formula  case  functional  remark  result
H-passivated Si(001)-2×1  reaction GeH3SiH3(g) + H* → SiH3* + GeH4(g) (exchange with a surface group; the molecule's Si atom gives one of its own H atoms to the leaving group, and takes the surface's) at a surface Si atom, simulation box cross-sectional area: 2.36 nm2  r²SCAN+rVV10  -  change in the cell's outward dipole (at the transition state, from the surface before the step) 0.35 e Å; Hirshfeld charge of the reacting Ge atom (at the transition state) 0.31 e; change in the cell's outward dipole (after the step, with any gaseous product gone, from the surface before the step) -0.01 e Å
a Si dangling bond (backed by two C and one O) near the interface of SiO2 on 3C-SiC(001)  0.8 Å into the 3C-SiC from interface 1, total charge +1, reaction: Si-H + H on an anion → bare Si + H2  HISS  one path at one site in one model; the same calculation in HSE06 missed its lab check  energy of the initial state relative to the neutral dangling bond alone, H2 in the gas and a hole at the valence edge of 3C-SiC -2.35 eV; energy of the final state relative to the neutral dangling bond alone, H2 in the gas and a hole at the valence edge of 3C-SiC -1.97 eV
fluorinated anatase TiO2(101), with 5.2 terminal F and 5.2 bridging F per nm², after adsorbing 6.9 HF per nm²  periodic surface cell, 1.16 nm² in area  r²SCAN+rVV10  a rebuilt layer, which a real surface needn't reach  shift of the vacuum level from the unmodified surface (against the potential deep in the slab) -0.32 eV
amorphous In-Zn oxide (In:Zn = 1:1)  Zn atom (bonded to 4 O at 1.95 to 2.04 Å), defect-free, quenched sample 5  r²SCAN with semicore states  such values missed their lab check; a learned potential made the glass  quadrupole coupling C_Q of ⁶⁷Zn 19.3 MHz
alpha-quartz SiO2  complex of the Li interstitial and Sn at the Si position, charge 0, spin 1/2, about C1 symmetry, nucleus: O with 1 Si at 1.59 Å and 1 Sn at 1.97 Å, 1.97 Å from the atom with the most spin  DD-PBE0 on HSE06 geometries  -  isotropic ¹⁷O hyperfine coupling a -120 MHz; axial ¹⁷O hyperfine coupling b (A∥ = a + 2b) -22.2 MHz; quadrupole coupling eQVzz/h of ¹⁷O -4.47 MHz; net spin on the atom (in its Voronoi cell) 0.135 electrons
amorphous 2:1:2 indium-gallium-zinc oxide  O atom (bonded to 3 In and 1 Zn; 3.87 Å from the defect) at interstitial H (charge -1; as a hydroxyl; nearest metals Zn at 2.6 Å, In at 2.6 Å, In at 2.9 Å, In at 2.9 Å and In at 3.0 Å)  LAK on r²SCAN geometries  such values missed their lab check; a learned potential made the glass; it may ionize in a larger cell; metals trap two of the electrons, and in HSE06 such forms are almost never as stable as charge +1  quadrupole coupling C_Q of ¹⁷O 3.50 MHz
β-phase Si3N4(0001) at coverages of 6.0 NH2 nm⁻² and 6.0 NH nm⁻²  reaction N-H* + BMe3 → N-BMe2* + CH4 (first ligand exchange), simulation box cross-sectional area: 1.50 nm2  transition-state theory on HSE06-D3(BJ)//r²SCAN+rVV10 with a CCSD(T) cluster correction  r2SCAN+rVV10 missed its lab check on barriers  log10 of the rate constant of crossing the barrier in s⁻¹ (from the adsorbed state, 300 °C) -0.8; log10 of the rate constant of crossing the barrier in s⁻¹ (from the adsorbed state, 400 °C) 1.4
amorphous Ga-Zn oxide (Ga:Zn = 1:2)  H atom (of a hydroxyl; nearest O at 0.969 and 2.12 Å; its O has Ga at 1.89 Å (which has 4 O), Zn at 2.03 Å (4 O)) at interstitial H (charge -1; as a hydroxyl; nearest metals Ga at 2.5 Å, Zn at 2.6 Å, Ga at 2.7 Å, Zn at 2.7 Å and Zn at 2.7 Å)  r²SCAN  such values missed their lab check, which had only other elements; a learned potential made the glass; metals trap two of the electrons, and in HSE06 such forms are almost never as stable as charge +1  quadrupole coupling C_Q of ²H 0.282 MHz; field-gradient asymmetry η 0.07
H_i in the interfacial region of HfO2 on Si(001)  0.5 Å into the Si from interface 2, the lower (001) face of Si against HfO2, bonded to 1 O at charge +1, bonded to 2 Hf at charge -1, Fermi level at the VBM of Si, against H2 molecules  r²SCAN  one site in one model; its depth differs with its charge; not checked against measurements  formation energy (charge +1) -0.35 eV; formation energy (charge -1) 0.84 eV
pristine InP(110)  O atom (bonded to Ru, and to In of the surface; one of 2 alike) of intact adsorbed RuO4, coverage = 0.68/nm2  PBEsol ΔSCF on r²SCAN+rVV10 geometries  its lab check passed, but had no case like this; partly dissociated, with a bond stretched by over 18%; at best metastable, as a reacted form is lower; less sure, as electrons probably drifted into a level that the hole pulls down  core-level O 1s binding energy (from the vacuum level of the adsorbate-free surface, calibrated to one measured line) 535.08 eV
aqueous half-reaction [VOCl2(OH)(H2O)]⁻ + H2O + H⁺ + e⁻ → [VCl2(OH)2(H2O)2]⁻  -  ωB97M-V/SMD//B3LYP-D4 with no outer waters  this method missed its lab check; the method's mean absolute error on like measurements is 0.49 V  standard reduction potential vs SHE 0.33 V
amorphous 1:1:4 indium-gallium-zinc oxide  O atom (of a hydroxyl; neighbours Zn at 1.97 Å (which has 4 O), Zn at 2.08 Å (5 O), Zn at 2.21 Å (5 O); H at 0.976 Å; 0.98 Å from the defect) at interstitial H (charge +1; as a hydroxyl; nearest metals Zn at 2.4 Å, Zn at 2.5 Å, Zn at 2.5 Å, Zn at 2.7 Å and In at 3.2 Å)  LAK on r²SCAN geometries  such values missed their lab check; a learned potential made the glass  quadrupole coupling C_Q of ¹⁷O -5.91 MHz; field-gradient asymmetry η 0.48